Calculated properties

* Hf2ZrS2Se4 [C2/m]: rVV10 lowest optical phonon at the zone centre (negative if imaginary) 52.71 cm⁻¹
* KHClI [Pm]: mTASK calculated widest gap near the Fermi level 6.745 eV, calculated gap between filled and empty levels 6.745 eV
* Pt5Cu [#12]: MACE-MPA-0 (machine-learned potential) bulk modulus 235 GPa
* In12Al11GeP20Sb4 [#156]: HSE06 density of states within about 0.4 eV of the Fermi level 0.067 states/eV per atom
* Pt3Ni4(11-20) surface [#160], t_film = 6.6 Å: PET-OMat-S (machine-learned potential) surface energy 2.2 J/m2
* MgScPd5Pt [#24]: LDA density of states within about 0.4 eV of the Fermi level 0.840 states/eV per atom
* HfFe4Pt [#216], neutral Hf vacancy, 24-site supercell: r²SCAN mean outward shift of the defect site's first shell of neighbours -0.031 Å, largest shift of a host atom 0.035 Å
* WO3 [P4/nmm]: HSE06 calculated widest gap near the Fermi level 1.714 eV, calculated gap between filled and empty levels 1.714 eV; vs lab value: WO3 (phase not stated): band gap = 2.6 eV (direct)
* ordered SrAg2Sn0.5Ge1.5 [#115]: r²SCAN+D3(BJ) density of states within about 0.4 eV of the Fermi level 0.388 states/eV per atom
* YTiGe(100) surface [#139], t_film = 6.0 Å: PBEsol work function 3.6 eV
* Pd5Se(010) surface [#12], t_film = 6.5 Å: r²SCAN work function 5.0 eV
* α-iron disilicide, Re atom occupying a Si lattice site, substituted fraction x = 1/16: r²SCAN substitution energy 1.9 eV
* Pd8Au [#139]: PBEsol density of states within about 0.4 eV of the Fermi level 1.644 states/eV per atom
* Ca3YAl8 [#156]: r²SCAN+SOC density of states within about 0.4 eV of the Fermi level 0.489 states/eV per atom
* Y6Bi3TeSe2 [C2/m], (010) surface, 6.4 Å film: r²SCAN work function 3.2 eV
* TaRuCo [#194]: r²SCAN elastic constant C33 487.8 GPa, elastic constant C44 77.48 GPa, Poisson's ratio (Hill average) 0.318, longitudinal speed of sound in a polycrystal 5.589 km/s, transverse speed of sound in a polycrystal 2.887 km/s, elastic Debye temperature 403.1 K
* Rb2TcCl2I4(110) surface [#12], t_film = 6.1 Å: r²SCAN+SOC work function 5.4 eV
* calcium thiosilicate(001) surface [#70], t_film = 11.2 Å: r²SCAN surface energy 0.4 J/m2
* AgZnGa, (11-20) film, about 9 Å thick, with Li for the outermost Ag: PBEsol mean distance to the nearest neighbour 2.599 Å, height between the outermost atoms 7.377 Å, distance from a replaced site to the nearest atom of the rest of the film 2.682 Å
* Ti3MoN2(100) surface [#12], t_film = 12.7 Å: HISS density of states within about 0.2 eV of the Fermi level 0.301 states/eV per atom
* Pb3SnSe2Te2 [R3m]: r²SCAN lattice constant a 4.466 Å, lattice constant c 43.74 Å
* ordered Cd0.2Hg0.6Zn0.2S [#8], neutral Hg-on-S antisite (site 1 of 5), 30-atom cell, chemical potentials of the pure elements: MS-PBEl (remark: doubtful: it includes the strain energy of another functional's geometry) formation energy 3.7 eV
* TiTa2Ru4Al, film, in (110) orientation,, ≈9 Å thick, Al → Ga substitution at the outermost Al sites: HISS density of states within about 0.2 eV of the Fermi level 0.255 states/eV per atom
* LaIrAl3(100) surface [#107], t_film = 8.6 Å: PBEsol surface energy 1.4 J/m2
* Pd2Au5Ag2(001) surface [#12], t_film = 8.1 Å: SCAN+rVV10 (remark: doubtful) density of states within about 0.2 eV of the Fermi level 0.258 states/eV per atom
* CsRbTlBi, film, in (010) orientation,, approximately 9 Å thick, indexed in the ordered unit cell, with K on the outermost Rb sites: HISS+SOC calculated band gap 0.0 eV
* Y4SeS2 [#166], Cl atom occupying a S lattice site, substituted fraction x = 1/8: r²SCAN substitution energy 1.8 eV
* ordered Cd0.375Zn0.625Te [#1], As atom occupying a Te lattice site (site 7 of 8), substituted fraction x = 1/16: HSE06 calculated widest gap near the Fermi level 1.540 eV, calculated gap between filled and empty levels 0.000 eV
* ordered SrPd2Sn0.5Ge1.5 [#115]: r²SCAN+SOC density of states within about 0.4 eV of the Fermi level 0.468 states/eV per atom
* IrNi2CuAl4 [#25], neutral Ir vacancy (next to 8 Al, 3 Cu and 3 Ir), 32-atom cell, chemical potentials of the pure elements: BEEF-vdW (remark: doubtful: it includes the strain energy of another functional's geometry) formation energy 1.5 eV
* Hf3NbC4 [#65]: r²SCAN density of states within about 0.4 eV of the Fermi level 0.211 states/eV per atom
* V-phase Sc2AlSi2(100) surface, t_film = 13.1 Å: TM work function 3.6 eV